DFT results

Crystal  Symmetry  Case  Method  Remark  Result
Pt2Si (diplatinum silicide)  No. 189  Ni_Pt center (11-fold site), 16.7% Ni-doped  WC  -  DOS near EF (about ±0.4 eV) 0.299 states/eV per atom
InAl3N3As  Pm  Se substituting for As, 1 in 4  hybrid DFT (HSE06)  -  DOS near EF (about ±0.4 eV) 0.090 states/eV per atom
GdYCuO4  Cmcm  -  DFT (r2SCAN)  -  DOS near EF (about ±0.4 eV) 0.110 states/eV per atom; spin polarization near the Fermi level 1.30 %; largest local spin magnetic moment μ_spin 6.910 Bohr magnetons
TaVSn2Se8  No. 2  -  rVV10  -  DOS near EF (about ±0.4 eV) 0.515 states/eV per atom; spin polarization near the Fermi level 29.13 %; highest Gamma-point phonon wavenumber of the calculated cell 226.4 cm^-1; largest local spin magnetic moment μ_spin 1.268 Bohr magnetons
SrNbB4  No. 65  -  DFT (r2SCAN)  -  DOS near EF (about ±0.4 eV) 0.269 states/eV per atom
Sc4Ru3Si  No. 123  O_i⁰ center, 32-atom simulation cell  r2SCAN+D3(BJ)-ATM  -  DOS near EF (about ±0.4 eV) 0.453 states/eV per atom
SnGe7  C2/m  neutral Ge vacancy (site 1 of 5), 32-atom cell  GFN1-xTB (tight binding)  -  DOS near EF (about ±0.4 eV) 0.275 states/eV per atom
Y2Ir4CuP3  No. 115  V_P⁰ center (4-fold site), 40-atom simulation cell  HISS  -  DOS near EF (about ±0.4 eV) 0.227 states/eV per atom
La2Au3AgAl4  No. 21  Pb_Al center (site 2 of 3), 1 of 12 replaced  hybrid DFT (HSE06)  -  DOS near EF (about ±0.4 eV) 0.419 states/eV per atom
Mg2RhIn3  Pmma  neutral Mg interstitial, 24-atom cell  TM  -  DOS near EF (about ±0.4 eV) 0.304 states/eV per atom
Sn2Si5C6Ge  R3m  N substituting for C (site 4 of 6), 1 in 18  DFT (r2SCAN)  -  DOS near EF (about ±0.4 eV) 0.117 states/eV per atom
Fr2CrSe2  No. 72  Fe_Cr center, 1 of 6 replaced  DFT (r2SCAN)  -  DOS near EF (about ±0.4 eV) 0.356 states/eV per atom; spin polarization near the Fermi level 82.34 %; total spin magnetic moment of the cell 24 Bohr magnetons; largest local spin magnetic moment μ_spin 3.669 Bohr magnetons
Sr2LaMn2O7  I4/mmm  neutral O vacancy (site 1 of 3), 48-atom cell  r2SCAN+rVV10  -  DOS near EF (about ±0.4 eV) 0.103 states/eV per atom; spin polarization near the Fermi level 99.59 %; total spin magnetic moment of the cell 30 Bohr magnetons; largest local spin magnetic moment μ_spin 3.343 Bohr magnetons
TiNi12  No. 139  Co_Ni center (12-fold site), 1 of 24 replaced  DFT (PBEsol)  -  DOS near EF (about ±0.4 eV) 1.544 states/eV per atom; spin polarization near the Fermi level -41.39 %; total spin magnetic moment of the cell 10.54 Bohr magnetons; largest local spin magnetic moment μ_spin 1.645 Bohr magnetons
BaAuAl2Ge  I4mm  Si substituting for Ge, 1 in 5  DFT (PBEsol)  -  DOS near EF (about ±0.4 eV) 0.333 states/eV per atom
Nb5Mo3  No. 123  -  HISS  -  DOS near EF (about ±0.4 eV) 0.769 states/eV per atom
CaF2-type platinum dialuminide  -  -  DFT-LDA  -  DOS near EF (about ±0.4 eV) 0.388 states/eV per atom
Sr2Rh3Sn  No. 166  Bi_Sn center, 1 of 4 replaced  HSE12s  -  DOS near EF (about ±0.4 eV) 0.396 states/eV per atom
Pt5Ge  No. 12  -  HSEsol  -  DOS near EF (about ±0.4 eV) 0.533 states/eV per atom
WTiC2  No. 25  V_W⁰ center, 32-atom simulation cell  HSEsol  -  DOS near EF (about ±0.4 eV) 0.434 states/eV per atom
Ag2Zn2Sn  P4/mbm  -  DFT-LDA  -  DOS near EF (about ±0.4 eV) 0.293 states/eV per atom
KB6 (potassium hexaboride)  No. 221  -  DFT-LDA  -  DOS near EF (about ±0.4 eV) 0.262 states/eV per atom
Mo3SnS6Se2  No. 156  V_S⁰ center (site 6 of 6), 36-atom simulation cell  DFT (r2SCAN)  -  DOS near EF (about ±0.4 eV) 0.116 states/eV per atom
PdNi2Sn  P4/mmm  Cd substituting for Pd, 1 in 8  hybrid DFT (HSE06)  doubtful: the average over energy may be far from the value at the Fermi level itself, and can even change the other way  DOS near EF (about ±0.4 eV) 0.256 states/eV per atom